First-principles data

Calculations on B<sub>5</sub>BiP<sub>2</sub>Sb<sub>2</sub> [R3m, no. 160] with SevenNet-0 (machine-learned potential) yield a cell volume per atom of 16.1 Å³ per atom. With rev-vdW-DF2, we obtain for Sr2N [R-3m] (on the lattice of Ca2N) (remark: without LO-TO splitting) a highest phonon wavenumber at q = 0 (without LO–TO splitting) of 435 cm^-1. With BEEF-vdW, we obtain for Ni<sub>6</sub>PdPtSi<sub>4</sub> [Pm, no. 6] (remark: doubtful: it includes the strain energy of another functional's geometry) a heat of formation of -0.51 eV atom⁻¹. With r2SCAN, we obtain for CdMgTe<sub>6</sub>Zn<sub>4</sub> [P3m1, no. 156] an electron effective mass m* of 0.13 m_e.